First-principles data

PBEsol predicts that NbRu5CoAl5 (I-4m2) has a lowest optical phonon frequency at Γ (imaginary shown as negative) of 126.7 cm⁻¹. GAM predicts that L10 VIr (P4/mmm) has a Debye characteristic temperature from elastic data of 430.8 K.